First-principles data

Crystal	Symmetry	Case	Theory	Remark	Result
As_Se-substituted γ-InSe (R3m) at an As fraction of 3.12% on the Se site, 5.3×10²⁰ cm⁻³	-	bulk layered material, dopants in the neutral charge state, periodically repeated, on the site beside 3 In below the midplane of its layer (along z), pristine-host r2SCAN+rVV10 cell, 3m point symmetry, without SOC	LAK on r2SCAN+rVV10 geometries	not checked against measurements; another form is close in energy, and other methods may prefer it	Fermi level below the valence band edge (undoped host with as many holes in rigid bands) 0.310 eV; density of states at the Fermi level (undoped host with as many holes in rigid bands) 2.9e+21 per eV per cm³
isolated Fe adatom on Cu(100)	-	-	PBEsol	the same calculation in r2SCAN+rVV10 missed its lab check on barriers	hopping diffusion barrier in the easiest direction 0.697 eV; barrier for exchange with a surface atom 0.779 eV
HfZrO4	P-1	interstitial Ta, an ordered alloy	DD-RSH-CAM	a lower state may be missing; this method missed its lab check	lowest stable charge -1 e
hydroxylated m-HfO2(-111) with terminal and bridging OH coverages of 2.3 and 2.3 nm⁻²	-	N atom (bonded to C and W; one of 2 alike) of intact adsorbed W(NtBu)2(NMe2)2, surface coverage 0.57 nm⁻²	HSE06 ΔSCF on r2SCAN+rVV10 geometries	not checked against measurements; at best metastable, as a reacted form is lower	core-level N 1s binding-energy shift (relative to N bonded to C and W in gaseous W(NtBu)2(NMe2)2) 0.24 eV
a 6-layer stack of MoS2 in AbA BcB CaC BcB AbA BcB stacking	-	sites lettered from the bottom, anions in capitals	HSE06 on r2SCAN+rVV10 geometries	not checked against measurements	share of the valence band maximum on layer 6 from the bottom 1 %; conduction band minimum relative to the vacuum above (at K) -4.268 eV; share of the conduction band minimum on layer 1 from the bottom 0.00 %; share of the conduction band minimum on layer 2 from the bottom 0.00 %; share of the conduction band minimum on layer 3 from the bottom 0.00 %; share of the conduction band minimum on layer 4 from the bottom 0.00 %
initially bare tetragonal SrTiO3(001), SrO-ended, after replacing 7.4 O per nm² by S	-	A = 1.21 nm² per surface cell	RPBE//r2SCAN+rVV10	a rebuilt layer, which a real surface needn't reach	shift of the vacuum level from the unmodified surface (against the potential deep in the slab) 2.81 eV
O vacancy near the SiO2/Si0.5Ge0.5(001) interface, Si0.5Ge0.5 coherently strained to Si	-	1.8 Å from interface 1 in a-SiO2, coordinated by 2 Si	HSE06	one site in one model; shallow levels aren't counted	stable charge across the gap of Si0.5Ge0.5 0.00 e
InGaZnO4 (IGZO)	P2/m, monoclinic	defect pair of Li at the Zn position and W at the In position, Ga and Zn ordered in rows, charge +1, spin 1/2, on the In site with 6 O at a mean 2.19 Å, about C1 symmetry, nucleus: Li with 5 O at 1.93 to 2.23 Å, part of the defect, 3.62 Å from the atom with the most spin	DD-PBE0 on HSE06 geometries	sensitive to the k-mesh	isotropic ⁷Li hyperfine coupling a -0.02 MHz; axial ⁷Li hyperfine coupling b (A∥ = a + 2b) 0.55 MHz; quadrupole coupling eQVzz/h of ⁷Li -0.13 MHz; net spin on the atom (in its Voronoi cell) 0.000 electrons
C dangling bond (backed by three Si) with added OH near the interface of Al2O3 on 4H-SiC(0001)	-	in the 4H-SiC, 1.0 Å away from interface 2 with Al2O3, C face (000-1)	HISS	one site in one model; a metastable level in HSE06; a lower structure may be missing; includes a wider rearrangement of the stack; involves a charge that breaks a bond of the interface's own; the carrier is trapped on other atoms nearby; its depth differs with its charge; the same calculation in HSE06 missed its lab check	transition level above valence band of 4H-SiC (0/-2) 1.39 eV; transition level above valence band of 4H-SiC (-1/-2) 0.36 eV
interstitial fluorine just below the Co/Si-terminated (110) surface of CoSi2	-	1.2 F atoms/nm², lowest-energy site 2.15–4.3 Å below the surface	rev-vdW-DF2	-	vibrational frequency of F in the fixed host (lowest of three modes) 144 cm⁻¹; vibrational frequency of F in the fixed host (middle of three modes) 329 cm⁻¹; vibrational frequency of F in the fixed host (highest of three modes) 490 cm⁻¹
gas-phase ligand exchange Pt(CH3)3Cp + AlCl3 → Pt(CH3)2CpCl + Al(CH3)Cl2	-	-	r2SCAN-D4//ωB97X-D3(BJ)	not checked against measurements; a lower saddle may exist	activation enthalpy at 298 K (from separated reactants, singlet path) 67.4 kJ/mol
amorphous In-Ga mixed oxide with a molar In-to-Ga ratio of 1:1	-	O atom (bonded to 2 In and 1 Ga; 3.34 Å from the defect) at interstitial H (charge +1; as a hydroxyl; nearest metals In at 2.7 Å, In at 2.7 Å, In at 2.8 Å, Ga at 3.0 Å and Ga at 3.4 Å)	r²SCAN	not checked against measurements; a learned potential made the glass; without the cell's charged background, about 0.2 eV higher per unit of positive charge; with the core hole its sign may differ	initial-state O 1s binding-energy shift (relative to its element's mean in the defect-free film) -0.04 eV; initial-state O 1s binding-energy shift (relative to the same atom without the defect) 0.12 eV
GaP (gallium phosphide)	-	defect pair of N at the P position and a vacancy on the P sublattice, charge 0, spin 1/2, about C1 symmetry, nucleus: N with 4 Ga at 2.03 to 2.06 Å, part of the defect, 2.06 Å from the atom with the most spin	DD-PBE0 on HSE06 geometries	this charge is never the stable one	isotropic ¹⁴N hyperfine coupling a 37.5 MHz; axial ¹⁴N hyperfine coupling b (A∥ = a + 2b) 3.04 MHz; quadrupole coupling eQVzz/h of ¹⁴N -0.41 MHz; net spin on the atom (in its Voronoi cell) 0.076 electrons
clean Mo(110)	-	band of the C-H stretch of CH bonded to two C and Ru (5 modes per cell) at the reacting site after the step RuCp2 → Ru(C5H5)* + C5H5*, A_cell = 1.1 nm²	r2SCAN+rVV10	the product may have lower forms	mean length of the stretching bonds 1.080 Å; Cartesian force constant between the bond's two atoms (along the bond) 33.9 eV/Å²
AlN (aluminum nitride)	-	W at the Al position, charge -1, spin 2, about Cs symmetry, nucleus: Al with 4 N at 1.85 to 1.91 Å, 3.07 Å from the atom with the most spin	r2SCAN on HSE06 geometries	sensitive to the k-mesh	net spin on the atom (in its Voronoi cell) 0.013 electrons
In-Ga-Zn oxide (amorphous, 3:1:1 metal atomic ratio)	-	Zn atom (bonded to 4 O; 3.77 Å from the defect) at an O vacancy holding two H (charge +2; as one H on metal and a hydroxyl; the missing O was bonded to 1 In and 2 Ga; nearest metals Ga at 1.9 Å, Ga at 2.2 Å, In at 2.8 Å, In at 3.4 Å and In at 3.5 Å)	HSE06 on r2SCAN geometries	such values missed their lab check; a learned potential made the glass	quadrupole coupling C_Q of ⁶⁷Zn -21.0 MHz